Simulation summary

rock-salt NaF in Fm-3m, at 4.5 GPa; revPBE; m_e* 0.58 m₀
yttrium aluminum nitride YAlN2 in P3m1; rSCAN; m_e* 0.27 m₀